Calculated properties

With PBEsol on HSE06 geometries, we obtain for a complex of an O monovacancy and C replacing O (V(O)–C(O)) in ferroelectric orthorhombic HfO2 (charge +1, spin 1/2, on the O site with 4 Hf at a mean 2.18 Å and the O site with 4 Hf at a mean 2.18 Å, about C1 symmetry, nucleus: Hf with 6 O at 1.99 to 2.84 Å and 1 C at 2.15 Å, 2.15 Å from the atom with the most spin) (remark: this charge is never the stable one; the electron may be partly the host's own) a net unpaired spin inside the atomic Voronoi polyhedron of 0.009 electrons.

With PBEsol on HSE06 geometries, we obtain for Ga on Zr's site next to a vacancy of O in monoclinic ZrO2 (P21/c) (charge 0, spin 1/2, on the O site with 3 Zr at a mean 2.09 Å, about C1 symmetry, nucleus: Zr with 7 O at 2.06 to 2.29 Å, 3.4 Å from the atom with the most spin) (remark: this charge is never the stable one) a net unpaired spin inside the atomic Voronoi polyhedron of 0.008 electrons.